ScB12(100)/Sb(0001) stack; r2SCAN+rVV10; work of separation per unit area 0.966 J/m2; minimum atom–atom distance between film and substrate 2.21 angstrom; Φ(film) − Φ(substrate) 0.779 eV
Ca2SiO4(010)/AgCoO2(0001) stack; r2SCAN+rVV10; work of separation per unit area 1.99 J/m2; minimum atom–atom distance between film and substrate 2.15 angstrom; interfacial dipole -2.13 eV
Fm-3m Rb2Se(111) on Fd-3m MgAl2O4(111), fit 2; r2SCAN+rVV10; work of separation per unit area 1.54 J/m2; minimum atom–atom distance between film and substrate 2.43 angstrom; interfacial dipole -1.59 eV
LaS(100)/bcc W(100) stack, fit 3; r2SCAN+rVV10; work of separation per unit area 2.16 J/m2; minimum atom–atom distance between film and substrate 2.51 angstrom; Φ(film) − Φ(substrate) -2.39 eV
CaF2(110)/PbSb2O6(11-20) stack; r2SCAN+rVV10; work of separation per unit area 0.773 J/m2; minimum atom–atom distance between film and substrate 2.04 angstrom; interfacial dipole -1.58 eV
two-layer FeCoTe4; r2SCAN+rVV10 (remark: this method failed a lab check: work of separation); separation energy per unit area 0.543 J/m2
R-3m KLaTe2(01-12) on P63/mmc MoTe2(0001), fit 2; r2SCAN+rVV10; work of separation per unit area 0.186 J/m2; minimum atom–atom distance between film and substrate 3.69 angstrom; interfacial dipole 0.00599 eV
ZrTe3(001)/Ta5Si3(110) stack; r2SCAN+rVV10; work of separation per unit area 1.99 J/m2; minimum atom–atom distance between film and substrate 2.80 angstrom; Φ(film) − Φ(substrate) 0.837 eV
Ba3Nb2O8(01-12)/BAs(110) stack; r2SCAN+rVV10; work of separation per unit area 1.06 J/m2; minimum atom–atom distance between film and substrate 1.43 angstrom; interfacial dipole -1.57 eV
InI(010)/Ge(111) stack; r2SCAN+rVV10; work of separation per unit area 0.691 J/m2; minimum atom–atom distance between film and substrate 2.72 angstrom; interfacial dipole -0.948 eV
YGe(111)/YSi(111) stack; r2SCAN+rVV10; work of separation per unit area 2.52 J/m2; minimum atom–atom distance between film and substrate 2.56 angstrom; Φ(film) − Φ(substrate) 0.0800 eV
Na2Se(111)/tetragonal BaTiO3(100) stack, fit 2; r2SCAN+rVV10; work of separation per unit area 1.00 J/m2; minimum atom–atom distance between film and substrate 2.33 angstrom; interfacial dipole -1.19 eV
SiO2(110) (I-42d)/CaS(100) stack; r2SCAN+rVV10; work of separation per unit area 0.522 J/m2; minimum atom–atom distance between film and substrate 2.10 angstrom; interfacial dipole 2.36 eV
Fm-3m Pt(111) on Pnma YAlO3(100); r2SCAN+rVV10 (remark: this method failed a lab check: work of separation); work of separation per unit area 1.47 J/m2
HfS3(001)/Ca2Nb2O7(110) stack; r2SCAN+rVV10; work of separation per unit area 0.293 J/m2; minimum atom–atom distance between film and substrate 2.86 angstrom; interfacial dipole -0.217 eV
NdGa2(0001)/Lu2Si2O7(010) stack; r2SCAN+rVV10 (remark: this method failed a lab check: work of separation); work of separation per unit area 1.28 J/m2